{"compound": "FeCo2Al4", "space_group": "No. 139", "method": "vdW-DF", "density of states within about 0.2 eV of the Fermi level [states/eV per atom]": 0.412, "spin polarisation near the Fermi level [%]": 9.81, "largest spin moment on one atom [μB]": 0.233}
{"compound": "BaRh2Sn", "space_group": "P63/mmc", "system": "-1% biaxial strain in the (10-10) plane", "method": "DFT-PBEsol", "density of states within about 0.2 eV of the Fermi level [states/eV per atom]": 0.659, "energy relative to the unstrained cell [meV/atom]": 1.687, "mean in-plane stress, positive in tension [GPa]": -1.202}
{"compound": "La6Pt2Au", "space_group": "No. 162", "method": "BLYP", "density of states within about 0.2 eV of the Fermi level [states/eV per atom]": 1.828}
{"compound": "In2SnAs", "space_group": "No. 194", "method": "DFT-PBEsol", "density of states within about 0.2 eV of the Fermi level [states/eV per atom]": 0.419}
{"compound": "Co3Ir4", "space_group": "No. 139", "method": "DFT-r2SCAN", "density of states within about 0.2 eV of the Fermi level [states/eV per atom]": 1.043, "spin polarisation near the Fermi level [%]": -19.28, "largest spin moment on one atom [μB]": 1.911}
{"compound": "Hf5MoCo4", "space_group": "No. 123", "system": "+3% shear, axes [100] and [001]", "method": "v2-sregTM", "density of states within about 0.2 eV of the Fermi level [states/eV per atom]": 0.660, "spin polarisation near the Fermi level [%]": 35.55, "largest spin moment on one atom [μB]": 1.214}
{"compound": "Ge5Si4C", "space_group": "Imm2", "method": "optPBE-vdW", "density of states within about 0.2 eV of the Fermi level [states/eV per atom]": 0.055}
{"compound": "ZrV2Te4", "space_group": "No. 12", "method": "DFT-r2SCAN", "density of states within about 0.2 eV of the Fermi level [states/eV per atom]": 0.322, "largest spin moment on one atom [μB]": 2.188}
{"compound": "ordered VSe1.5Te0.5", "space_group": "No. 160", "method": "optB88-vdW", "density of states within about 0.2 eV of the Fermi level [states/eV per atom]": 0.411, "spin polarisation near the Fermi level [%]": -62.17, "largest spin moment on one atom [μB]": 0.968}
{"compound": "Pd3SeS5", "space_group": "No. 146", "system": "-1% (0001) biaxial strain", "method": "r²SCAN+D3(BJ)", "density of states within about 0.2 eV of the Fermi level [states/eV per atom]": 0.270, "energy relative to the unstrained cell [meV/atom]": 1.832, "mean in-plane stress, positive in tension [GPa]": -1.760}
{"compound": "La2Pd4Al3Si", "space_group": "P-4m2", "system": "on the lattice of La2Pd4Ga3Si", "method": "DFT-r2SCAN", "remark": "doubtful", "density of states within about 0.2 eV of the Fermi level [states/eV per atom]": 0.563}
{"compound": "NbRuCoGa", "space_group": "No. 216", "method": "DFT-HSE06", "density of states within about 0.2 eV of the Fermi level [states/eV per atom]": 0.243, "spin polarisation near the Fermi level [%]": 99.91, "largest spin moment on one atom [μB]": 1.550}